Calculated properties

- SrCa$_{3}$Cl$_{8}$ (Pm$\bar{3}$m): rVV10 (remark: doubtful: the cell and its end members may not have kept one structure) energy of mixing from SrCl2 and CaCl2 in the Fm-3m structure 5.508 meV/atom
- SrCaCl4 (P4/mmm): DFT-r2SCAN (remark: doubtful: the cell and its end members may not have kept one structure) energy of mixing from SrCl2 and CaCl2 in the Fm-3m structure 7.283 meV/atom